- delta′-NbN, +2% uniaxial strain along [0001], other dimensions held: PET-OMAD-S (machine-learned potential) energy relative to the unstrained cell 6.714 meV/atom, uniaxial stress, positive in tension 10.54 GPa
- Al2O3 [R-3], -4.5% biaxial strain in the (0001) plane, other dimensions held: SevenNet-0 (machine-learned potential) energy relative to the unstrained cell 71.19 meV/atom, mean in-plane stress, positive in tension -30.18 GPa
- Li5TaO5 [C2/m], -0.8% uniaxial strain along [100]: optB88-vdW energy relative to the unstrained cell 0.289 meV/atom, uniaxial stress, positive in tension -1.177 GPa
- HfSn2SiO8 [Cmmm], +1.5% biaxial strain in the (001) plane: MACE-MPA-0 (machine-learned potential) energy relative to the unstrained cell 4.960 meV/atom, mean in-plane stress, positive in tension 4.511 GPa
- CuIn3As2Se2 [P-4m2], -1.5% uniaxial strain along [110]: PET-MAD-S 1.6 (machine-learned potential) energy relative to the unstrained cell 0.818 meV/atom, uniaxial stress, positive in tension -0.624 GPa
- ordered W0.5Mo0.5Se2, 2D sheet, -0.75% uniaxial strain in its plane, at right angles to a shortest lattice vector: GGA-PBEsol energy relative to the unstrained cell 0.714 meV/atom, uniaxial stress, positive in tension -0.916 N/m
- ordered W0.25Mo0.75S2 [P-6m2], +1.5% uniaxial strain along [11-20], other dimensions held: PET-OMat-S+D3(BJ) (machine-learned potential) energy relative to the unstrained cell 2.439 meV/atom, uniaxial stress, positive in tension 3.010 GPa
- AlInO3 [R3c], -4.5% uniaxial strain along [11-20]: MACE-MPA-0 (machine-learned potential) energy relative to the unstrained cell 17.61 meV/atom, uniaxial stress, positive in tension -11.50 GPa
- cubic BaZrO3 [Pm-3m], +2.4% biaxial strain in the (110) plane, other dimensions held: PET-MAD-S 1.6+D3(BJ) (machine-learned potential) energy relative to the unstrained cell 18.62 meV/atom, mean in-plane stress, positive in tension 7.969 GPa
- ScBa2BiO6 [P4/mmm], +4.5% biaxial strain in the (001) plane: GGA-PBEsol energy relative to the unstrained cell 47.21 meV/atom, mean in-plane stress, positive in tension 10.48 GPa
- Ta3V7Ge6 [P-62m], +1.5% biaxial strain in the (10-10) plane: SevenNet-0 (machine-learned potential) energy relative to the unstrained cell 4.759 meV/atom, mean in-plane stress, positive in tension 3.312 GPa
- ordered Cd0.5Zn0.5O [P3m1], +0.75% biaxial strain in the (0001) plane: PET-OMat-S+D3(BJ) (machine-learned potential) energy relative to the unstrained cell 0.675 meV/atom, mean in-plane stress, positive in tension 0.999 GPa
- LiAlPI [P6_3mc], -2% biaxial strain in the (0001) plane: PET-MAD-S 1.6 (machine-learned potential) energy relative to the unstrained cell 3.838 meV/atom, mean in-plane stress, positive in tension -1.224 GPa
- c-BN, +2% biaxial strain in the (001) plane: GFN1-xTB (tight binding) energy relative to the unstrained cell 11.95 meV/atom, mean in-plane stress, positive in tension 15.81 GPa
- Ba3ZrTi2O9 [Cmmm], +3% uniaxial strain along [100], other dimensions held: GGA-PBE energy relative to the unstrained cell 10.07 meV/atom, uniaxial stress, positive in tension 7.983 GPa
- KMgBi [P4/nmm], +2.25% shear strain between [100] and [001]: GGA-PBEsol energy relative to the unstrained cell 0.515 meV/atom, shear stress 0.222 GPa
- NiPd [P-3m1], -1.5% uniaxial strain along [11-20]: EAM (force field) energy relative to the unstrained cell 1.461 meV/atom, uniaxial stress, positive in tension -2.457 GPa
- BaPb2Sn3O9 [P4/mmm], +1.5% uniaxial strain along [110]: SevenNet-l3i5 (machine-learned potential) energy relative to the unstrained cell 2.018 meV/atom, uniaxial stress, positive in tension 3.012 GPa
- MgScAlO4 [R3m], +1.5% biaxial strain in the (0001) plane: GGA-PBEsol energy relative to the unstrained cell 4.478 meV/atom, mean in-plane stress, positive in tension 4.290 GPa
- ordered InP0.25As0.75 [R3m], +2.4% uniaxial strain along [11-20]: GFN1-xTB (tight binding) energy relative to the unstrained cell 2.266 meV/atom, uniaxial stress, positive in tension 1.091 GPa
- ordered Sn0.8Ge0.2Se0.2Te0.8 [R3m], +2.4% biaxial strain in the (0001) plane, other dimensions held: GGA-PBEsol energy relative to the unstrained cell 10.18 meV/atom, mean in-plane stress, positive in tension 2.288 GPa
- Rb2GeS3 [C2/m], +1% biaxial strain in the (100) plane, other dimensions held: GGA-PBE energy relative to the unstrained cell 0.113 meV/atom, mean in-plane stress, positive in tension 0.316 GPa
- ordered BaZr0.5Ti0.5O3 [P4/mmm], +1.6% uniaxial strain along [001]: PET-OMAD-S (machine-learned potential) energy relative to the unstrained cell 2.637 meV/atom, uniaxial stress, positive in tension 3.825 GPa
- ordered In0.5Ga0.5P [P3m1], -1% uniaxial strain along [0001]: GFN1-xTB (tight binding) energy relative to the unstrained cell 0.969 meV/atom, uniaxial stress, positive in tension -1.271 GPa